the reaction SiClOC(CH3)(CHC(CH3)(O))* → SiOC(CH3)(CHC(CH3)(O))* + Cl* on Co/Si-terminated CoSi(100)
functional: rev-vdW-DF2
remark: a lower path, on which other bonds change too, may exist
Si-Cl distance in the transition state (breaking bond): 2.85 Å
magnitude of the transition state's imaginary frequency (rigid slab): 102 cm-1
net Bader charge on the adsorbate in the transition state: -1.01 e
zero-point correction to the forward barrier: -0.02 eV

SiClF2(ads) → SiF2(ads) + Cl(ads) on Ni-terminated δ-Ni2Si(100) (axes b < a < c)
functional: rev-vdW-DF2
Si-Cl distance in the transition state (breaking bond): 2.93 Å
magnitude of the transition state's imaginary frequency (rigid slab): 91 cm-1
net Bader charge on the adsorbate in the transition state: -0.18 e
zero-point correction to the forward barrier: -0.02 eV

reaction SiCl* + H* → HCl* + Si* on Ni/Si-terminated NiSi(111)
functional: rev-vdW-DF2
Si-Cl distance in the transition state (breaking bond): 2.73 Å
Cl-H distance in the transition state (forming bond): 1.48 Å
magnitude of the transition state's imaginary frequency (rigid slab): 333 cm-1
net Bader charge on the adsorbate in the transition state: -0.07 e
zero-point correction to the forward barrier: -0.10 eV

the reaction SiCl2OH* → SiClOH* + Cl* on Mo/Si-terminated tetragonal MoSi2(110)
functional: rev-vdW-DF2
remark: the saddle is mainly another motion than the bond's breaking
Si-Cl distance in the transition state (breaking bond): 2.47 Å
magnitude of the transition state's imaginary frequency (rigid slab): 28 cm-1
net Bader charge on the adsorbate in the transition state: -0.57 e
zero-point correction to the forward barrier: 0.00 eV

the reaction SiCl3N(C(CH3)(NCH3))(CH3)* → SiCl2N(C(CH3)(NCH3))(CH3)* + Cl* on Si-terminated MnP-type RhSi(011) (axes b < a < c)
functional: rev-vdW-DF2
remark: the saddle is mainly another motion than the bond's breaking
Si-Cl distance in the transition state (breaking bond): 2.09 Å
magnitude of the transition state's imaginary frequency (rigid slab): 89 cm-1
net Bader charge on the adsorbate in the transition state: -0.37 e
zero-point correction to the forward barrier: -0.04 eV

formation of SiBr2Cl* and an adsorbed chlorine atom from SiBr2Cl2* on silicon-terminated C49-type TiSi2(021) (Miller indices for a < c < b)
functional: rev-vdW-DF2
Si-Cl distance in the transition state (breaking bond): 2.28 Å
magnitude of the transition state's imaginary frequency (rigid slab): 73 cm-1
net Bader charge on the adsorbate in the transition state: -0.39 e
zero-point correction to the forward barrier: -0.03 eV

SiCl3CH2CHCH2_ad → SiCl2CH2CHCH2_ad + Cl_ad on PtSi (011) (Si-terminated, axes b < a < c)
functional: rev-vdW-DF2
Si-Cl distance in the transition state (breaking bond): 2.63 Å
magnitude of the transition state's imaginary frequency (rigid slab): 123 cm-1
net Bader charge on the adsorbate in the transition state: -1.52 e
zero-point correction to the forward barrier: -0.04 eV

bond scission of adsorbed SiCl(CH3)2 that gives Si(CH3)2* and Cl* on ruthenium (0001)
functional: rev-vdW-DF2
Si-Cl distance in the transition state (breaking bond): 2.58 Å
magnitude of the transition state's imaginary frequency (rigid slab): 68 cm-1
net Bader charge on the adsorbate in the transition state: 0.03 e
zero-point correction to the forward barrier: -0.03 eV

bond scission of adsorbed SiH2Cl that gives SiH2* and Cl* on copper (111)
functional: rev-vdW-DF2
Si-Cl distance in the transition state (breaking bond): 2.76 Å
magnitude of the transition state's imaginary frequency (rigid slab): 81 cm-1
net Bader charge on the adsorbate in the transition state: -0.28 e
zero-point correction to the forward barrier: -0.03 eV

the reaction cyclo[CH(SiCl3)CHCHCHCH]* → cyclo[CH(SiCl2)CHCHCHCH]* + Cl* on Si-terminated TaSi2(10-12)
functional: rev-vdW-DF2
Si-Cl distance in the transition state (breaking bond): 3.14 Å
magnitude of the transition state's imaginary frequency (rigid slab): 107 cm-1
net Bader charge on the adsorbate in the transition state: -1.90 e
zero-point correction to the forward barrier: -0.05 eV

SiHCl2* dissociation to SiHCl* + Cl* on the CoSi2(110) surface exposing both Co and Si
functional: rev-vdW-DF2
Si-Cl distance in the transition state (breaking bond): 2.73 Å
magnitude of the transition state's imaginary frequency (rigid slab): 12 cm-1
net Bader charge on the adsorbate in the transition state: -0.27 e
zero-point correction to the forward barrier: -0.01 eV

reaction SiCl* → Cl* + Si* on Sc/Si-terminated ScSi(010) (axes c < a < b)
functional: rev-vdW-DF2
Si-Cl distance in the transition state (breaking bond): 3.17 Å
magnitude of the transition state's imaginary frequency (rigid slab): 63 cm-1
net Bader charge on the adsorbate in the transition state: -1.33 e
zero-point correction to the forward barrier: 0.00 eV

SiHCl2_ad → SiHCl_ad + Cl_ad on IrSi (011) (Si-terminated, axes b < a < c)
functional: rev-vdW-DF2
Si-Cl distance in the transition state (breaking bond): 2.35 Å
magnitude of the transition state's imaginary frequency (rigid slab): 63 cm-1
net Bader charge on the adsorbate in the transition state: 0.16 e
zero-point correction to the forward barrier: -0.01 eV

splitting of chemisorbed SiClF into adsorbed SiF and a chlorine adatom on Si-terminated Mo5Si3(110)
functional: rev-vdW-DF2
Si-Cl distance in the transition state (breaking bond): 2.87 Å
magnitude of the transition state's imaginary frequency (rigid slab): 133 cm-1
net Bader charge on the adsorbate in the transition state: -0.60 e
zero-point correction to the forward barrier: -0.02 eV

the reaction SiCl* → Cl* + Si* on Si-terminated ZrSi2(021) (axes c < a < b)
functional: rev-vdW-DF2
Si-Cl distance in the transition state (breaking bond): 2.58 Å
magnitude of the transition state's imaginary frequency (rigid slab): 115 cm-1
net Bader charge on the adsorbate in the transition state: -0.46 e
zero-point correction to the forward barrier: -0.02 eV

splitting of chemisorbed SiCl3CH2CHCH2 into adsorbed SiCl2CH2CHCH2 and a chlorine adatom on Si-terminated NiSi2(111)
functional: rev-vdW-DF2
Si-Cl distance in the transition state (breaking bond): 2.31 Å
magnitude of the transition state's imaginary frequency (rigid slab): 121 cm-1
net Bader charge on the adsorbate in the transition state: -1.40 e
zero-point correction to the forward barrier: -0.04 eV